Computed values

Ge2SeTe [Cm], +1.2% shear strain between [100] and [010] by HSE06@PBE (remark: doubtful: a label or description may not fit the structure that was computed) -> calculated band gap 0.7 eV